First-principles data

crystal & space group & functional & average DOS within approximately ±0.2 eV of the Fermi level [states/eV per atom] & mean magnitude of the group velocity on the Fermi surface [10⁵ m/s] \\
\hline
MgHfZrAg & P4mm & TM & 0.468 & 4.464 \\